Calculated properties

- MnGeTe₄ [C2/m, #12]: r²SCAN+rVV10 bulk modulus 44 GPa
- Ru3CuAl4 [Pmmm]: PET-OMat-S (machine-learned potential) bulk modulus 174 GPa
- ordered ScTe₀.₅S₀.₅ [P4/mmm, #123], same cell size and shape as Sc₂TeSe: PET-OMAD-S (machine-learned potential) bulk modulus 69 GPa
- Pt₃Mg₇ [Im-3m, #229]: MACE-MPA-0 (machine-learned potential) bulk modulus 65 GPa